Calculated properties

α-Al2O3 in R-3c, Ca on Al's site next to F on O's site, charge -1, spin 1/2, about C1 symmetry, nucleus: O with 4 Al at 1.86 to 2.02 Å, 2.02 Å from the atom with the most spin by r2SCAN on HSE06 geometries (remark: this charge is never the stable one) → ¹⁷O quadrupolar coupling constant CQ 2.27 MHz, spin density integrated over the atom's Voronoi cell 0.036 electrons
m-HfO₂, substitutional barium on the hafnium site paired with an oxygen-site vacancy, charge -1, spin 1/2, on the O site with 3 Hf at a mean 2.08 Å, about C1 symmetry, nucleus: O with 4 Hf at 2.14 to 2.29 Å, 2.14 Å from the atom with the most spin by r2SCAN on HSE06 geometries → ¹⁷O quadrupolar coupling constant CQ -0.88 MHz, spin density integrated over the atom's Voronoi cell 0.019 electrons